rev-vdW-DF2 gives SiMe3F adsorbed on bare Ru(0001) (adsorbed as the whole molecule, 0.99 per square nanometre) (remark: at best metastable, as a reacted form is lower in r2SCAN+rVV10) a shortest bond from adsorbate F to surface Ru of 2.43 Å.
r²SCAN+rVV10 predicts that MoF$_{6}$ on an initially clean (110) surface of RuO$_{2}$ (adsorbed as the whole molecule, 0.85 per square nanometre) (remark: the slab's magnetism is unchecked; the slab's magnetism is probably much exaggerated; at best metastable, as a reacted form is lower in r2SCAN+rVV10) has a shortest bond from adsorbate F to surface Ru of 2.06 Å and a largest Δr(Mo–F) upon adsorption of 0.210 Å.